Crystal & Space group & Method & Result & experiment \\
\hline
STeZn2 & #8 & r2SCAN+rVV10 & calculated density 5.15 g/cm^3; formation energy with respect to competing phases 48 meV per atom; atomization energy per atom 2.94 eV/atom & - \\
enargite-type Cu3PS4 & - & r2SCAN+rVV10 & calculated density 4.29 g/cm^3; formation energy with respect to competing phases -70 meV per atom; atomization energy per atom 3.91 eV/atom & - \\
Ni7Pd intermetallic & #225 & r2SCAN & calculated density 9.60 g/cm^3; formation energy with respect to competing phases 41 meV per atom; atomization energy per atom 4.55 eV/atom; total DOS at the Fermi energy 1.27 per eV per atom & - \\
sodium bismuth sulfide NaBiS2 & #166 & r2SCAN+rVV10 & calculated density 5.23 g/cm^3; formation energy with respect to competing phases -95 meV per atom; atomization energy per atom 3.35 eV/atom & - \\
barium nickel germanide Ba2Ni5Ge4 & #12 & r2SCAN & calculated density 6.78 g/cm^3; formation energy with respect to competing phases 1 meV per atom; atomization energy per atom 4.36 eV/atom; total DOS at the Fermi energy 0.61 per eV per atom & - \\
tantalum molybdenum arsenide Ta4MoAs4 & #87 & PBEsol & calculated density 11.62 g/cm^3; formation energy with respect to competing phases 3 meV per atom; total DOS at the Fermi energy 0.37 per eV per atom & - \\
ZrNb2Te6 & C2/m & rev-vdW-DF2 & calculated density 7.09 g/cm^3; formation energy with respect to competing phases 44 meV per atom; total DOS at the Fermi energy 0.48 per eV per atom & - \\
zinc hafnium nitride ZnHfN2 & #156 & r2SCAN+rVV10 & calculated density 9.44 g/cm^3; formation energy with respect to competing phases -66 meV per atom; atomization energy per atom 5.72 eV/atom & - \\
Ti2V2Co intermetallic & #139 & r2SCAN & calculated density 6.12 g/cm^3; formation energy with respect to competing phases 18 meV per atom; atomization energy per atom 4.84 eV/atom; total DOS at the Fermi energy 1.08 per eV per atom & - \\
rhodium lead sulfide Rh3Pb2S2 & #166 & r2SCAN & calculated density 9.82 g/cm^3; formation energy with respect to competing phases -53 meV per atom; atomization energy per atom 4.45 eV/atom; total DOS at the Fermi energy 0.50 per eV per atom & density 9.74 g/cm³ (rhodplumsite, calculated from cell, X-ray) \\
Sc2Ta2C3 & C2/m & r2SCAN & calculated density 8.55 g/cm^3; formation energy with respect to competing phases 42 meV per atom; atomization energy per atom 7.42 eV/atom; total DOS at the Fermi energy 0.39 per eV per atom & - \\
Ag2S2SnTe & #44 & r2SCAN+rVV10 & calculated density 5.44 g/cm^3; formation energy with respect to competing phases 67 meV per atom; atomization energy per atom 3.31 eV/atom & - \\
MgPt15Si24 & P3m1 & r2SCAN & calculated density 9.35 g/cm^3; formation energy with respect to competing phases 76 meV per atom; atomization energy per atom 5.44 eV/atom; total DOS at the Fermi energy 0.23 per eV per atom & - \\
SmCoGe & Pnma & r2SCAN & calculated density 8.42 g/cm^3; formation energy with respect to competing phases 59 meV per atom; total DOS at the Fermi energy 0.66 per eV per atom & - \\
AsMgPSi & #24 & r2SCAN & calculated density 2.98 g/cm^3; formation energy with respect to competing phases 4 meV per atom; atomization energy per atom 3.63 eV/atom & - \\
potassium tin sulfide K2Sn2S3 & #199 & r2SCAN+rVV10 & calculated density 3.13 g/cm^3; formation energy with respect to competing phases 46 meV per atom; atomization energy per atom 3.49 eV/atom & - \\